First-principles data

* wurtzite GaN in P63mc, Li on Ga's site next to Sc on Ga's site, charge 0, spin 1, about Cs symmetry, nucleus: Ga with 4 N at 1.93 to 1.96 Å, 1.96 Å from the atom with the most spin, mean of 2 alike: PBEsol on HSE06 geometries C$_Q$(⁶⁹Ga) 8.88 MHz, net spin within the atom's Voronoi cell 0.000 electrons
* monoclinic Ga$_2$O$_3$, (N$_\text{O}$ + Li$_\text{Ga}$) complex, charge +1, spin 1, on the Ga site with 4 O at a mean 1.84 Å and the O site with 3 Ga at a mean 1.91 Å, about C1 symmetry, nucleus: Ga with 4 O at 1.83 to 1.85 Å, 3.99 Å from the atom with the most spin: DD-PBE0 on HSE06 geometries C$_Q$(⁶⁹Ga) 16.8 MHz, net spin within the atom's Voronoi cell 0.002 electrons